DFT results

Crystal, Space group, Functional, Formation energy per atom [eV per atom]
SrGaAlSe4, "P4/nbm, tetragonal", r²SCAN+rVV10, -1.3